Computed values

WOBr2I2 (C2/m)
functional: DFT-HSE06
remark: doubtful: it includes the strain energy of another functional's geometry
E_f: -0.8 eV atom⁻¹

Cd3ZnS2Se2 (P3m1)
functional: DFT-r2SCAN
E_f: -0.8 eV atom⁻¹

W3Mo (Pmm2)
functional: r²SCAN+rVV10+SOC
E_f: 0.1 eV atom⁻¹

Ba2ZrSnO6 (Fm-3m), at 2 GPa
functional: DFT-r2SCAN
unit-cell parameter a: 8.304 Å
mass per unit volume: 6.735 g/cm^3
average nearest-neighbour interatomic distance: 2.241 Å
shortest O nearest-neighbour distance: 2.065 Å
d_max from O to its first coordination shell: 2.087 Å
relative change in volume ΔV/V_0: -1.187 %

VAu3 (P4/mmm)
functional: HISS
remark: not the ground state; doubtful
cell volume per atom: 16 Å3/atom

RhNiCu2 (Fm-3m), on the lattice of RhNiZn2
functional: DFT-HSE06
total magnetic moment per atom: 0.4 Bohr magnetons per atom

NbMnRuIr (F-43m), +1% biaxial strain parallel to (111)
functional: DFT-r2SCAN
density of states within about 0.2 eV of the Fermi energy: 0.179 states/eV per atom
Fermi-surface average of v_F: 4.972 10⁵ m/s
spin polarization near E_F: 0.38 %
maximum local spin moment: 4.061 μ_B
strain energy: 4.162 meV/atom
average of the two in-plane principal stresses (tension taken as positive): 4.353 GPa

AlAs (P42/mnm)
functional: DFT-PBEsol
arithmetic mean of the Voigt and Reuss shear moduli: 24.30 GPa
Young's modulus (Voigt–Reuss–Hill average): 64.91 GPa
energy relative to zinc blende: 70.48 meV/atom
Poisson's ratio ν_H in the Hill approximation: 0.336
empirically estimated Vickers hardness: 3.670 GPa
experiment: AlAs (F-43m): shear modulus = 42.4 GPa, Young's modulus = 116 GPa; AlAs (sphalerite, F-43m): microindentation hardness = 5 GPa (50 g load); AlAs (zincblende, F-43m): Poisson's ratio = 0.3

W3Ag (Immm)
functional: MS-PBEl
density of states within about 0.2 eV of the Fermi energy: 0.628 states/eV per atom
Fermi-surface average of v_F: 4.163 10⁵ m/s

RbGaH4 (F-43m), -0.5% biaxial strain in the (111) plane
functional: DFT-PBEsol
calculated smallest direct gap: 4.741 eV

Sn3GeSi (R3m), [1-100]–[0001] shear strain: +1.8%
functional: DFT-PBEsol
strain energy: 0.795 meV/atom
σ_shear: 0.474 GPa

InBSb2 (P-4m2), -1% uniaxial strain along [100]
functional: PET-OMat-S (machine-learned potential)
remark: without LO-TO splitting
highest optical phonon frequency at Γ: 489 1/cm

ZrNi2Zn3 (P6/mmm)
functional: DFT-r2SCAN
remark: without LO-TO splitting
highest optical phonon frequency at Γ: 338 1/cm

Rh4Sn3Pb5 (P-43m), +2.4% uniaxial strain along [110]
functional: DFT-PBEsol
strain energy: 1.774 meV/atom
uniaxial stress σ (positive in tension): 1.317 GPa

SnGeSi4 (I-4m2)
functional: PET-OMAD-S (machine-learned potential)
cell volume per atom: 23 Å3/atom

V2TiReS8 (Pmm2)
functional: optB86b-vdW
density of states within about 0.4 eV of the Fermi energy: 0.301 states/eV per atom
spin polarization near E_F: 23.42 %
maximum local spin moment: 0.790 μ_B